DFT results

At the B3LYP-D4/C-PCM level, the intermediate in the aqueous cleavage of the Si-O bond of SiF-O at a corner of the cube Si8O12, whose other corners bear H (a cluster model of SiO2) by water (3 further explicit waters, in pure water, associative path; at this point: adduct) shows a silicon–oxygen separation along the bond to the leaving group of 1.692 angstrom.
According to B3LYP-D4/C-PCM, the intermediate in the aqueous cleavage of the Si-O bond of Si(OH)2-O in the ring Si(OH)2O(SiH2O) (a cluster model of strained SiO2) by HF2⁻ with NH4⁺ (3 further explicit waters, etchant at 1 mol/L, its parts already together, associative path; at this point: adduct) has a silicon–oxygen separation along the bond to the leaving group of 1.841 angstrom, a Si–F distance to the incoming group of 1.699 angstrom and an angle of the new bond relative to the bond to the leaving group of 173 deg.
According to B3LYP-D4/C-PCM, the first intermediate in the aqueous cleavage of the Si-O bond of Si(OH)3-OH by water (4 further explicit waters, in pure water, associative path; at this point: adduct) has a silicon–oxygen separation along the bond to the leaving group of 1.779 angstrom.
At the B3LYP-D4/C-PCM level, the intermediate in the aqueous cleavage of the Si-O bond of Si(OH)3-OH by OH⁻ (6 further explicit waters, etchant at 1 mol/L, associative path; at this point: adduct) shows a silicon–oxygen separation along the bond to the leaving group of 1.780 angstrom.
At the B3LYP-D4/C-PCM level, Si(CH₂OH)(OH)₂-OSiH₃ dissolved in water (bond at the dash intact, prior to any attack) shows a silicon–oxygen separation along the bond to the leaving group of 1.628 angstrom.
At the B3LYP-D4/C-PCM level, the second intermediate in the aqueous cleavage of the Si-O bond of Si(OH)2F-OH by acid hydrolysis with H3O⁺ (3 further explicit waters, etchant at 1 mol/L, associative path; at this point: adduct) shows a silicon–oxygen separation along the bond to the leaving group of 1.717 angstrom.
At the B3LYP-D4/C-PCM level, the third transition state in the aqueous cleavage of the Si-O bond of SiF3-OHf(OH)3 (a cluster model of a silicate of Hf) by water (helped by H3PO4) (3 further explicit waters, etchant at 1 mol/L, associative path; at this point: Si-O forms) shows a silicon–oxygen separation along the bond to the leaving group of 1.769 angstrom, an imaginary frequency (absolute value) of 71 cm⁻¹, a Si-O distance (forming bond) of 3.160 angstrom and an angle θ between the incipient bond and the bond to the leaving group (LG) of 85 deg.
At the ωB97X-D3(BJ) level, the transition state of the gas-phase ligand exchange SiH3OCH3 + AlH3 → SiH4 + AlH2(CH3O) (singlet path) shows a breaking Si–O bond length of 1.91 angstrom, a bond order (Mayer) of the Si–O bond undergoing cleavage of 0.54, a breaking Al–H bond length of 1.74 angstrom, a bond order (Mayer) of the Al–H bond undergoing cleavage of 0.41, a Si-H distance (forming bond) of 1.65 angstrom and a Mayer bond order of the forming Si-H bond of 0.55.